Calculated properties

trigonal V3NbTa2N6 (P31m, No. 157) | PET-MAD-S 1.6 (machine-learned potential) | E_f -1.0 eV/atom
Co3NiH4 (Pm-3m) | GGA-PBEsol | E_f -0.1 eV/atom
trigonal AlGaInAs3 (P3m1, No. 156) | LDA (remark: doubtful: it includes the strain energy of another functional's geometry) | E_f -0.3 eV/atom
Sb2STe2 (R3m) | LDA (remark: doubtful: it includes the strain energy of another functional's geometry) | E_f -0.2 eV/atom
monoclinic ordered Sb2Se0.5Te2.5 (C2/m, No. 12) | rev-vdW-DF2 | E_f -0.2 eV/atom
orthorhombic ordered W0.5Mo0.5SO (Cmmm, No. 65) | GGA-PBEsol | E_f -1.1 eV/atom
monoclinic AlScYN3 (P2/m, No. 10) | GGA-PBEsol | E_f -1.6 eV/atom
monoclinic ReMoNbS6 (Cm, No. 8), sheet, number of layers: 1 | PBE+D3(BJ) | E_f -0.9 eV/atom